Cu3InMg3 in R-3m, #166 was studied in LDA (remark: doubtful), where its density of states within about 0.2 eV of the Fermi level equals 0.316 states/eV per atom. Within HSE06, HfC2 in P6/mmm is found to have a density of states within about 0.2 eV of the Fermi level of 0.229 states/eV per atom and a mean Fermi velocity of 10.25 10⁵ m/s. Within r2SCAN, Mo3Ta2 in Fmmm, #69 is found to have a density of states within about 0.2 eV of the Fermi level of 0.552 states/eV per atom. Within PBEsol, CaAg3Ga2 in Cmmm (+2% biaxial strain in the (001) plane, other dimensions held) is found to have a density of states within about 0.2 eV of the Fermi level of 0.362 states/eV per atom and a mean in-plane stress, positive in tension of 3.062 GPa. ordered WSi0.5Ge0.5 in Pmmm, #47 (constrained to the Ti2SiGe lattice) was studied in HSE06, where its density of states within about 0.2 eV of the Fermi level equals 0.577 states/eV per atom and its mean Fermi velocity equals 6.348 10⁵ m/s. AlPd2V in P4/mmm, #123 was studied in PBEsol, where its density of states within about 0.2 eV of the Fermi level equals 0.873 states/eV per atom, its mean Fermi velocity equals 3.263 10⁵ m/s, its shear modulus (Hill average) equals 80.69 GPa, its Young's modulus (Hill average) equals 212.6 GPa, its elastic constant C11 equals 305.1 GPa and its elastic constant C12 equals 105.8 GPa. InSSeTi in R3m, #160 (constrained to the ZrInSeS lattice) was studied in LDA, where its density of states within about 0.2 eV of the Fermi level equals 0.718 states/eV per atom and its mean Fermi velocity equals 2.939 10⁵ m/s. AlZn3 in R-3m, #166 was studied in mBEEF (remark: doubtful), where its density of states within about 0.2 eV of the Fermi level equals 0.263 states/eV per atom and its mean Fermi velocity equals 11.81 10⁵ m/s. AsLa2O2PPd2 in P4mm, #99 was studied in r2SCAN, where its density of states within about 0.2 eV of the Fermi level equals 0.364 states/eV per atom, its shear modulus (Hill average) equals 42.03 GPa, its Young's modulus (Hill average) equals 109.7 GPa, its elastic constant C11 equals 180.9 GPa, its elastic constant C12 equals 56.64 GPa and its elastic constant C13 equals 70.03 GPa. Within MS0, GeSc2Te in R3m, #160 is found to have a density of states within about 0.2 eV of the Fermi level of 0.206 states/eV per atom and a mean Fermi velocity of 4.285 10⁵ m/s. BaGaMg in P4/nmm, #129 was studied in vdW-DF3-opt1, where its density of states within about 0.2 eV of the Fermi level equals 0.779 states/eV per atom. Within LDA+SOC, Al2Fe3Si in P4/mmm, #123 (remark: doubtful: the result may owe much to the strain of another method's geometry) is found to have a density of states within about 0.2 eV of the Fermi level of 0.967 states/eV per atom, a largest spin moment on one atom of 1.414 μB and a largest orbital moment on one atom, in size of 0.066 μB.